DFT results

1. Be2HF3 (space group C2): RPA@r2SCAN energy of mixing from BeH2 and BeF2 in the I-42d structure 29.20 meV/atom
2. BCl3 (space group P6_3/m), at 4 GPa: PBEsol+D3 lowest optical phonon at the zone centre (negative if imaginary) 78.70 cm⁻¹
3. Mg2Cd5S7 (space group R3m): DFT (PBEsol) (remark: without LO-TO splitting) top optical phonon 382 cm⁻¹
4. MgZn2Se2Te (space group P3m1): DFT (r2SCAN) energy of formation -0.86 eV per atom
5. CaAl2O4 (space group Cmcm): MACE-MPA-0 (machine-learned potential) shear modulus (Hill average) 107.9 GPa, Young's modulus (Hill average) 269.9 GPa, Poisson's ratio (Hill average) 0.251, longitudinal speed of sound in a polycrystal 9.212 km/s, transverse speed of sound in a polycrystal 5.311 km/s, elastic Debye temperature 820.4 K
6. CsSrH2F (space group P4/mmm), at 1.5 GPa: hybrid DFT (HSE06) computed band gap 3.71 eV
7. NbW2S4 (space group C2/m): DFT (r2SCAN) energy of formation -0.75 eV per atom
8. Rb2PBr5 (space group I4mm): DFT (r2SCAN) mean electron mass 0.63 electron masses
9. HfTaGe (space group P4/nmm): AM05 density of states within about 0.4 eV of the Fermi level 0.390 states/eV per atom
10. SnPt2S2Se4 (space group C2): r2SCAN+D3(BJ) lowest optical phonon at the zone centre (negative if imaginary) 74.34 cm⁻¹
11. MgAgF4 (space group I4/mcm): PET-MAD-S 1.6 (machine-learned potential) lowest optical phonon at the zone centre (negative if imaginary) -41.66 cm⁻¹
12. ZnGeO3 (space group Amm2), +3% uniaxial strain along [010]: PBEsol on HSE06 bands + SOC electron mobility at 300 K (mean over directions) 137.2 cm²/(V s), electron mobility at 300 K (along the stress) 132.4 cm²/(V s), electron mobility at 300 K (across the stress, on average) 139.5 cm²/(V s)